Computed values

Formula, Case, Functional, Remark, Result
reaction HF* → F* + H* on Si-terminated tetragonal MoSi2(112) precovered with 14.5 F per nm², lateral cell area: 1.24 nm², harmonic transition-state theory on optB88-vdW//rev-vdW-DF2, "the same calculation in rev-vdW-DF2 missed its lab check on clean surfaces' barriers; the surface itself rearranges; an adsorbed state may be short-lived; the layer has a lower arrangement that the search missed; the layer rearranges into a higher form than its reference, and a lower one may exist; may include a further rebuilding of the surface", log10 of the forward rate coefficient in s⁻¹ at 200 °C 2.7; log10 of the forward rate coefficient in s⁻¹ at 300 °C 4.2; log10 of the forward rate coefficient in s⁻¹ at 400 °C 5.4
reaction iPr-amd* → CH3CH(CH3)NCCH3* + CH3CH(CH3)N* on Al-terminated θ-CuAl2(001), "iPr-amd: N,N'-diisopropylacetamidinate", harmonic transition-state theory on r²SCAN+rVV10//rev-vdW-DF2, the same calculation in rev-vdW-DF2 missed its lab check on barriers, "log10 of the forward rate coefficient in s⁻¹ at 200 °C 9.0; log10 of the forward rate coefficient in s⁻¹ at 300 °C 9.5; log10 of the forward rate coefficient in s⁻¹ at 400 °C 9.9; log10 of the site-normalized backward rate constant in s⁻¹ at unit coverages, 300 °C -1.8"
Al(N(CH3)2)2(ad) + RhCl(CO)2(ad) → Al(N(CH3)2)2Cl(ad) + Rh(CO)2(ad) on RhAl(110) (Al/Rh-terminated), -, harmonic transition-state theory on r²SCAN+rVV10//rev-vdW-DF2, the same calculation in rev-vdW-DF2 missed its lab check on barriers, "common logarithm of the rate constant of the forward reaction in s⁻¹ per site, at 200 °C and unit coverages 12.7; common logarithm of the rate constant of the forward reaction in s⁻¹ per site, at 300 °C and unit coverages 12.8; common logarithm of the rate constant of the forward reaction in s⁻¹ per site, at 400 °C and unit coverages 12.9; log10 of the site-normalized backward rate constant in s⁻¹ at unit coverages, 300 °C 5.2"
elementary step SiH3F* + * → SiH2F* + H* on NiSi2(111) with Si termination, -, harmonic transition-state theory on r²SCAN+rVV10//rev-vdW-DF2, the same calculation in rev-vdW-DF2 missed its lab check on barriers, "log10 of the forward rate coefficient in s⁻¹ at 200 °C 5.1; log10 of the forward rate coefficient in s⁻¹ at 300 °C 6.3; log10 of the forward rate coefficient in s⁻¹ at 400 °C 7.1; log10 of the site-normalized backward rate constant in s⁻¹ at unit coverages, 300 °C -0.8; log10 of the fraction of gas-phase collisions with the surface that lead to reaction at 300 °C -6.6"
CH3C(CH3)O* -> CH3CCH3* + O* on γ-TiAl(110) with Al termination, -, harmonic transition-state theory on rev-vdW-DF2, this method missed its lab check on barriers, log10 of the forward rate coefficient in s⁻¹ at 200 °C 11.6; log10 of the forward rate coefficient in s⁻¹ at 300 °C 12.0; log10 of the forward rate coefficient in s⁻¹ at 400 °C 12.2; log10 of the fraction of gas-phase collisions with the surface that lead to reaction at 300 °C 0.0
the reaction cyclo[CH(SiCl3)CHCHCHCH]* → (Cp)* + SiCl3* on Si-terminated Mo3Si(110), -, harmonic transition-state theory on optB88-vdW//rev-vdW-DF2, the same calculation in rev-vdW-DF2 missed its lab check on barriers, "log10 of the forward rate coefficient in s⁻¹ at 200 °C 7.8; log10 of the forward rate coefficient in s⁻¹ at 300 °C 8.7; log10 of the forward rate coefficient in s⁻¹ at 400 °C 9.3; log10 of the site-normalized backward rate constant in s⁻¹ at unit coverages, 300 °C -1.8; log10 of the fraction of gas-phase collisions with the surface that lead to reaction at 300 °C -2.2"
dissociation of adsorbed CH3CH2C into adsorbed CH3CHC and H on the Ni/Si-terminated NiSi(111) surface, -, harmonic transition-state theory on optB88-vdW//rev-vdW-DF2, the same calculation in rev-vdW-DF2 missed its lab check on barriers, "log10 of the forward rate coefficient in s⁻¹ at 200 °C 5.9; log10 of the forward rate coefficient in s⁻¹ at 300 °C 7.1; log10 of the forward rate coefficient in s⁻¹ at 400 °C 7.9; log10 of the site-normalized backward rate constant in s⁻¹ at unit coverages, 300 °C 4.5"
reaction (Cp)* → cyclo[CCHCHCHCH]* + H* on Si-terminated CoSi2(111) precovered with 16.1 Si per nm², lateral cell area: 1.12 nm², harmonic transition-state theory on rev-vdW-DF2, "this method missed its lab check on clean surfaces' barriers; the barrier may be too high, as the path starts above the reactants' lowest state", "log10 of the forward rate coefficient in s⁻¹ at 200 °C -0.8; log10 of the forward rate coefficient in s⁻¹ at 300 °C 1.8; log10 of the forward rate coefficient in s⁻¹ at 400 °C 3.6; log10 of the site-normalized backward rate constant in s⁻¹ at unit coverages, 300 °C 3.1"
"F-transfer step from adsorbed Mo(C2H5)F2 to the Mo(110) surface, Mo(C2H5)F2* → Mo(C2H5)F* + F*", -, harmonic transition-state theory on r²SCAN+rVV10//rev-vdW-DF2, the same calculation in rev-vdW-DF2 missed its lab check on barriers; the saddle has no imaginary mode on a rigid slab, "log10 of the forward rate coefficient in s⁻¹ at 200 °C 8.5; log10 of the forward rate coefficient in s⁻¹ at 300 °C 9.3; log10 of the forward rate coefficient in s⁻¹ at 400 °C 9.8; log10 of the site-normalized backward rate constant in s⁻¹ at unit coverages, 300 °C 4.8"
surface reaction H2O* + Cl* → HCl* + OH* on the Si-terminated TaSi2(10-12) surface, -, harmonic transition-state theory on RPBE//rev-vdW-DF2, -, "common logarithm of the rate constant of the forward reaction in s⁻¹ per site, at 200 °C and unit coverages 9.0; common logarithm of the rate constant of the forward reaction in s⁻¹ per site, at 300 °C and unit coverages 9.6; common logarithm of the rate constant of the forward reaction in s⁻¹ per site, at 400 °C and unit coverages 9.9; log10 of the site-normalized backward rate constant in s⁻¹ at unit coverages, 300 °C 10.9"
"H-transfer step from adsorbed CH2CH2OH to the Co(0001) surface, CH2CH2OH* → CH2CHOH* + H*", -, harmonic transition-state theory on rev-vdW-DF2, this method missed its lab check on barriers, "log10 of the forward rate coefficient in s⁻¹ at 200 °C 10.4; log10 of the forward rate coefficient in s⁻¹ at 300 °C 10.8; log10 of the forward rate coefficient in s⁻¹ at 400 °C 11.1; log10 of the site-normalized backward rate constant in s⁻¹ at unit coverages, 300 °C 6.5"
dissociation of adsorbed cyclo[CH2CH2CH2CH2CH2CH2CHCH] into cyclo[CH2CH2CH2CHCH2CH2CHCH]* and H* on Ir(211), -, harmonic transition-state theory on r²SCAN+rVV10//rev-vdW-DF2, the same calculation in rev-vdW-DF2 missed its lab check on barriers, "log10 of the forward rate coefficient in s⁻¹ at 200 °C 8.6; log10 of the forward rate coefficient in s⁻¹ at 300 °C 9.3; log10 of the forward rate coefficient in s⁻¹ at 400 °C 9.8; log10 of the site-normalized backward rate constant in s⁻¹ at unit coverages, 300 °C 4.0; log10 of the fraction of gas-phase collisions with the surface that lead to reaction at 300 °C 0.0"
the reaction SiH4* + F* → SiH3* + HF* on W(110), -, harmonic transition-state theory on rev-vdW-DF2, "this method missed its lab check on barriers; probably too high; only an estimate, as no saddle converged", "common logarithm of the rate constant of the forward reaction in s⁻¹ per site, at 200 °C and unit coverages 0.4; common logarithm of the rate constant of the forward reaction in s⁻¹ per site, at 300 °C and unit coverages 2.9; common logarithm of the rate constant of the forward reaction in s⁻¹ per site, at 400 °C and unit coverages 4.7"
elementary step Rh(acac)2* → Rh(CH3C(O)CHC(CH2)O)(acac)* + H* over Rh(111), acac: acetylacetonate, harmonic transition-state theory on RPBE//rev-vdW-DF2, -, "log10 of the forward rate coefficient in s⁻¹ at 200 °C 10.6; log10 of the forward rate coefficient in s⁻¹ at 300 °C 11.2; log10 of the forward rate coefficient in s⁻¹ at 400 °C 11.6; log10 of the site-normalized backward rate constant in s⁻¹ at unit coverages, 300 °C 7.8"
the reaction SiN(C(CH3)(NCH3))(CH3)* → Me-amd* + Si* on Cu(111), "Me-amd: N,N'-dimethylacetamidinate", harmonic transition-state theory on r²SCAN+rVV10//rev-vdW-DF2, the same calculation in rev-vdW-DF2 missed its lab check on barriers, "log10 of the forward rate coefficient in s⁻¹ at 200 °C 6.0; log10 of the forward rate coefficient in s⁻¹ at 300 °C 7.2; log10 of the forward rate coefficient in s⁻¹ at 400 °C 7.9; log10 of the site-normalized backward rate constant in s⁻¹ at unit coverages, 300 °C 10.7"
the reaction cyclo[CH(SiI3)CHCHCHCH]* → cyclo[CH(SiI2)CHCHCHCH]* + I* on Ru/Si-terminated CsCl-type RuSi(110), -, harmonic transition-state theory on RPBE//rev-vdW-DF2, -, "log10 of the forward rate coefficient in s⁻¹ at 200 °C 4.1; log10 of the forward rate coefficient in s⁻¹ at 300 °C 5.6; log10 of the forward rate coefficient in s⁻¹ at 400 °C 6.6; log10 of the site-normalized backward rate constant in s⁻¹ at unit coverages, 300 °C -5.1; log10 of the fraction of gas-phase collisions with the surface that lead to reaction at 300 °C -15.3"
SiCl2CH2CHCH2* dissociation to SiClCH2CHCH2* + Cl* on Ni-terminated δ-Ni2Si(100) (cell axes ordered b < a < c), -, harmonic transition-state theory on r²SCAN+rVV10//rev-vdW-DF2, the same calculation in rev-vdW-DF2 missed its lab check on barriers, "log10 of the forward rate coefficient in s⁻¹ at 200 °C 9.0; log10 of the forward rate coefficient in s⁻¹ at 300 °C 9.7; log10 of the forward rate coefficient in s⁻¹ at 400 °C 10.1; log10 of the site-normalized backward rate constant in s⁻¹ at unit coverages, 300 °C 9.7"
the reaction CH2N* → CH2* + N* on Ru(10-15), -, harmonic transition-state theory on RPBE//rev-vdW-DF2, -, "log10 of the forward rate coefficient in s⁻¹ at 200 °C 4.6; log10 of the forward rate coefficient in s⁻¹ at 300 °C 6.2; log10 of the forward rate coefficient in s⁻¹ at 400 °C 7.2; log10 of the site-normalized backward rate constant in s⁻¹ at unit coverages, 300 °C 1.2"
elementary step TiBr3* + * → TiBr2* + Br* on Al3Ti(110) with Al termination, -, harmonic transition-state theory on r²SCAN+rVV10//rev-vdW-DF2, the same calculation in rev-vdW-DF2 missed its lab check on barriers; may include the slab's own magnetism; the program warned about an electronic state; no saddle was found on the path, log10 of the forward rate coefficient in s⁻¹ at 200 °C 10.6; log10 of the forward rate coefficient in s⁻¹ at 300 °C 11.2; log10 of the forward rate coefficient in s⁻¹ at 400 °C 11.6
dissociation of adsorbed CH3NH2 into adsorbed CH2NH2 and H on the Al/Ni-terminated NiAl(110) surface, -, harmonic transition-state theory on RPBE//rev-vdW-DF2, -, "log10 of the forward rate coefficient in s⁻¹ at 200 °C -3.6; log10 of the forward rate coefficient in s⁻¹ at 300 °C -0.9; log10 of the forward rate coefficient in s⁻¹ at 400 °C 1.1; log10 of the site-normalized backward rate constant in s⁻¹ at unit coverages, 300 °C 6.3; log10 of the fraction of gas-phase collisions with the surface that lead to reaction at 300 °C -13.5"
formation of SiCl2* and Me-amd* from SiCl2N(C(CH3)(NCH3))(CH3)* on the Si-terminated (011) facet of RhSi in the MnP structure (indexed with b < a < c), "Me-amd: N,N'-dimethylacetamidinate", harmonic transition-state theory on RPBE//rev-vdW-DF2, -, "log10 of the forward rate coefficient in s⁻¹ at 200 °C 5.8; log10 of the forward rate coefficient in s⁻¹ at 300 °C 7.0; log10 of the forward rate coefficient in s⁻¹ at 400 °C 7.9; log10 of the site-normalized backward rate constant in s⁻¹ at unit coverages, 300 °C 2.9"
reaction cyclo[C(CC)CCHCHCH]* → cyclo[CCCHCHCH]* + C2* on Al/Ir-terminated IrAl(110), -, harmonic transition-state theory on RPBE//rev-vdW-DF2, a much lower path may exist, "log10 of the forward rate coefficient in s⁻¹ at 200 °C -4.0; log10 of the forward rate coefficient in s⁻¹ at 300 °C -1.0; log10 of the forward rate coefficient in s⁻¹ at 400 °C 1.1; log10 of the site-normalized backward rate constant in s⁻¹ at unit coverages, 300 °C 0.5"
the reaction (CH3)2NNH2* → CH3N(CH3)NH* + H* on N-terminated ε-TaN(10-11), -, harmonic transition-state theory on optB88-vdW//rev-vdW-DF2, the same calculation in rev-vdW-DF2 missed its lab check on barriers, "log10 of the forward rate coefficient in s⁻¹ at 200 °C 9.7; log10 of the forward rate coefficient in s⁻¹ at 300 °C 10.2; log10 of the forward rate coefficient in s⁻¹ at 400 °C 10.6; log10 of the site-normalized backward rate constant in s⁻¹ at unit coverages, 300 °C -3.0; log10 of the fraction of gas-phase collisions with the surface that lead to reaction at 300 °C 0.0"
reaction Ni(CH2CHCH)(Cp)* → Ni(Cp)* + CH2CHCH* on Ni(111), -, harmonic transition-state theory on rev-vdW-DF2, this method missed its lab check on barriers, "log10 of the forward rate coefficient in s⁻¹ at 200 °C 10.6; log10 of the forward rate coefficient in s⁻¹ at 300 °C 11.0; log10 of the forward rate coefficient in s⁻¹ at 400 °C 11.3; log10 of the site-normalized backward rate constant in s⁻¹ at unit coverages, 300 °C 11.4"
the reaction CH2CNH* → CH2CN* + H* on Si-terminated IrSi(011) (axes b < a < c), -, harmonic transition-state theory on rev-vdW-DF2, this method missed its lab check on barriers, "log10 of the forward rate coefficient in s⁻¹ at 200 °C -1.3; log10 of the forward rate coefficient in s⁻¹ at 300 °C 1.2; log10 of the forward rate coefficient in s⁻¹ at 400 °C 3.0; log10 of the site-normalized backward rate constant in s⁻¹ at unit coverages, 300 °C 2.7; log10 of the fraction of gas-phase collisions with the surface that lead to reaction at 300 °C 0.0"
reaction Mo((CH3)3CNH2)((CH3)3CN)N* → Mo((CH3)3CN)N* + (CH3)3CNH2* on Mo/N-terminated β-Mo2N(001), -, harmonic transition-state theory on optB88-vdW//rev-vdW-DF2, the same calculation in rev-vdW-DF2 missed its lab check on barriers, log10 of the forward rate coefficient in s⁻¹ at 200 °C 3.1; log10 of the forward rate coefficient in s⁻¹ at 300 °C 5.0; log10 of the forward rate coefficient in s⁻¹ at 400 °C 6.3
dissociation of adsorbed HN(CH3)2 into adsorbed CH3NHCH2 and H on the Al/Co-terminated CoAl(110) surface, -, harmonic transition-state theory on RPBE//rev-vdW-DF2, -, "log10 of the forward rate coefficient in s⁻¹ at 200 °C 5.4; log10 of the forward rate coefficient in s⁻¹ at 300 °C 6.7; log10 of the forward rate coefficient in s⁻¹ at 400 °C 7.6; log10 of the site-normalized backward rate constant in s⁻¹ at unit coverages, 300 °C 4.2; log10 of the fraction of gas-phase collisions with the surface that lead to reaction at 300 °C -9.0"
H loss from adsorbed cyclo[C(CH2)CHCHCHCH] to give adsorbed cyclo[C(CH2)CCHCHCH] and adsorbed H on Sc/Si-terminated ScSi(010) (axes ordered c < a < b), -, harmonic transition-state theory on rev-vdW-DF2, this method missed its lab check on barriers, "log10 of the forward rate coefficient in s⁻¹ at 200 °C -2.0; log10 of the forward rate coefficient in s⁻¹ at 300 °C 0.6; log10 of the forward rate coefficient in s⁻¹ at 400 °C 2.5; log10 of the site-normalized backward rate constant in s⁻¹ at unit coverages, 300 °C 4.3; log10 of the fraction of gas-phase collisions with the surface that lead to reaction at 300 °C 0.0"
surface reaction COH(ads) → OH(ads) + C(ads) on Si-terminated C49-TiSi2(021) (indexed with a < c < b), -, harmonic transition-state theory on r²SCAN+rVV10//rev-vdW-DF2, the same calculation in rev-vdW-DF2 missed its lab check on barriers, "log10 of the forward rate coefficient in s⁻¹ at 200 °C 9.5; log10 of the forward rate coefficient in s⁻¹ at 300 °C 9.9; log10 of the forward rate coefficient in s⁻¹ at 400 °C 10.3; log10 of the site-normalized backward rate constant in s⁻¹ at unit coverages, 300 °C -8.2"